## Pt (Fm-3m), As on Pt's site at the top of the slip by 1/6[11-2] on (111)
RPBE on r2SCAN geometries results
remark: not checked against measurements
segregation energy at the site closest to the fault plane (negative = bound): -0.159 eV

## BAs (F-43m), Sc on B's site at the coherent twin boundary on (111), a rotation twin, charge 0
r2SCAN (VASP) results
remark: not checked against measurements; a lower structure may be missing
segregation energy at the site closest to the fault plane (negative = bound): 0.062 eV
segregation energy at the lowest-energy site near the fault (negative = bound): -0.146 eV
change in the fault energy per 1% of sites (of the B sites, estimated for a dilute random solution): 3.1 mJ/m²

## N-terminated ε-TaN(10-11) surface with one N atom of its top plane replaced by Ta, optimized geometry has Ta off its nominal site
r2SCAN+rVV10 on rescaled rev-vdW-DF2 geometries results
remark: the same calculation in rev-vdW-DF2 missed its lab check on pure metals; reference state: metastable, as a structure with a displaced host atom lies over 1 eV lower
E_segr from a like site at 4.8 Å depth to this site (negative if exothermic): -6.58 eV

## W (Im-3m), Ru substituting for W at the unstable stacking fault for 1/2[11-1] slip on (112)
PBEsol on r2SCAN geometries results
remark: not checked against measurements
segregation energy at the site closest to the fault plane (negative = bound): -0.939 eV

## Ag (Fm-3m), helium interstitial at an intrinsic-type stacking fault with (111) fault plane
RPBE on rescaled r2SCAN geometries (VASP) results
remark: not checked against measurements
defect–fault interaction energy at the energetically preferred fault site, negative if attractive: -0.035 eV

## Br in place of one Ti atom in the top plane of the Si/Ti-terminated C54-TiSi2(131) surface, axes a < b < c, Br relaxes off the site
rev-vdW-DF2 results
remark: this method missed its lab check on pure metals; metastable, as the impurity lies lower away from the site; reference state: a host atom moved far off its site; reference state: metastable, as a structure with a displaced host atom lies lower
E_segr from a like site at 4.6 Å depth to this site (negative if exothermic): -5.07 eV

## hafnium nitride (HfN) (Fm-3m), O replacing N at the metal-centered coherent twin boundary (cations on the twin plane), (111),
r2SCAN results
remark: not checked against measurements; the reference site may not be converged
segregation energy at the site closest to the fault plane (negative = bound): -0.055 eV
Δγ per 1% of sites (dilute random solution estimate): -1.0 mJ/m²